Formula, Theory, Remark, Result
gas-phase reaction Ti(NHMe)(NMe2)3 → TiH(NMe2)3 + HN=CH2, ωB97M-V//PBE0-D3(BJ), not checked against measurements, one-step activation enthalpy at 298 K 200.5 kJ mol⁻¹; activation Gibbs energy ΔG‡ at 298 K and 1 bar for a single step 207 kJ mol⁻¹; activation Gibbs energy ΔG‡ at 500 K and 1 bar for a single step 209 kJ mol⁻¹; activation Gibbs energy ΔG‡ at 700 K and 1 bar for a single step 210 kJ mol⁻¹
gas-phase reaction Sn(OMe)2 → SnH(OMe) + HCHO, CCSD(T)//PBE0-D3(BJ), not checked against measurements; the saddle lies below the separated products, one-step activation enthalpy at 298 K 145.6 kJ mol⁻¹
gas-phase reaction TiCp(OMe)3 + HF → TiF(OMe)3 + CpH, CCSD(T)//PBE0-D3(BJ), not checked against measurements; the barrier from the reactants' complex may be much higher, "HTS − ΣH(separated reactants) at 298 K, one step 59.8 kJ mol⁻¹"
gas-phase oxidative addition of NH3 to Co(CO)2(NO) to form CoH(NH2)(CO)2(NO), r2SCAN-D4//ωB97X-D3(BJ), the same calculation in ωB97M-V missed its lab check on activation energies; spin-contaminated, activation enthalpy at 298 K relative to the separated reactants on the singlet surface 97.1 kJ mol⁻¹